Computed values

PdNiSi2 (space group Pmn21), (100)-oriented surface, film 6.8 angstroms in thickness
functional: LDA
remark: doubtful: it includes the strain energy of another functional's geometry
surface energy: 2.0 J m-2